First-principles data

compound & space group & case & theory & ΔEf [eV/atom] & expt. \\
\hline
Zr6CoAu2 & P-62m & - & r2SCAN & -0.34 & - \\
MgZnSiO4 & I212121 & - & r2SCAN & -2.64 & - \\
triclinic La3Ga3Mo2O12 (lanthanum gallium molybdenum oxide) & P1, #1 & - & r2SCAN & -2.58 & - \\
hexagonal PrAl3C3 (praseodymium aluminum carbide) & P-6m2, #187 & - & r2SCAN & -0.28 & - \\
tetragonal Nb1 Sb2 Si2 Ta1 & P4mm, #99 & - & r2SCAN & -0.39 & - \\
cubic Li-Bi compound Li3Bi & Pm-3m, #221 & - & HSE06 & -0.35 & Li3Bi (Fm-3m): formation enthalpy = -234 kJ/mol \\
NiTeO3 & P63 & - & r2SCAN+U & -1.19 & - \\
orthorhombic NaLi5MgTe4 (sodium lithium magnesium telluride) & Cmcm, #63 & - & r2SCAN+rVV10 & -1.10 & - \\
Cs4Sn4Ge5 & I4mm & - & r2SCAN+rVV10 & -0.24 & - \\
rhombohedral Ge2 Mg1 O12 W3 & R-3c, #167 & - & r2SCAN & -2.09 & - \\
hexagonal TiTa2AlB4 (titanium tantalum aluminum boride) & P6_3/mmc, #194 & - & r2SCAN & -0.82 & - \\
cubic Lu-Ni-Ag compound LuNi4Ag & F-43m, #216 & - & r2SCAN & -0.28 & - \\
hexagonal Be2 S1 Se1 & P6_3mc, #186 & - & HSE06 & -1.04 & - \\
tetragonal Be1 In2 Li2 Mg3 Te8 & P-4, #81 & - & r2SCAN+rVV10 & -0.80 & - \\
orthorhombic Cs1 Mo1 Sb5 Sn6 V8 & Cmmm, #65 & - & r2SCAN+rVV10 & -0.22 & - \\
hexagonal Pt2Nb4N3 (platinum niobium nitride) & P6_3/mmc, #194 & no spin & r2SCAN & -1.02 & - \\
tetragonal Ta5Tl2Te2 (tantalum thallium telluride) & I4/mmm, #139 & - & PBEsol & -0.12 & - \\
monoclinic TiRu2Al5Si (titanium ruthenium aluminum silicide) & C2, #5 & - & r2SCAN & -0.55 & - \\
Ni5Pt10CuZn3Al & Pm & - & r2SCAN & -0.39 & - \\
trigonal Al5 Ge1 Se4 & P-3m1, #164 & - & r2SCAN & -0.62 & - \\
monoclinic Ag3TaO4 (silver tantalum oxide) & C2/c, #15 & - & r2SCAN & -1.43 & - \\
Sr2GaPbN & P21/m & - & r2SCAN+rVV10 & -0.76 & - \\
trigonal As2 Ge2 S5 & P-3m1, #164 & - & r2SCAN+rVV10 & -0.12 & - \\
Ge15As8Te4 & Pm-3n & - & r2SCAN+rVV10 & 0.03 & - \\
tetragonal Cd4BeS5 (cadmium beryllium sulfide) & I-4, #82 & - & HSE06 & -0.83 & - \\
rhombohedral Cd2 S1 Te1 & R3m, #160 & - & r2SCAN+rVV10 & -0.60 & - \\
rhombohedral Nd2O3 (neodymium oxide) & R-3c, #167 & - & HSE06 & -3.41 & Nd2O3 (P-3m1): formation enthalpy = -442 kcal/mol (298 K) \\
monoclinic Ba3V4O13 (barium vanadium oxide) & C2/c, #15 & - & HSE06 & -2.83 & - \\
monoclinic Ba2Cu2ThSe5 (barium copper thorium selenide) & C2/m, #12 & - & HSE06 & -1.67 & - \\
monoclinic RbGaH3 (rubidium gallium hydride) & P2_1/c, #14 & - & r2SCAN & -0.27 & - \\
Ba2CuHfPO3 & P4/nmm & - & r2SCAN+rVV10 & -2.54 & - \\
Ca4CuAsS3 & P63/mmc & - & r2SCANh & -1.98 & - \\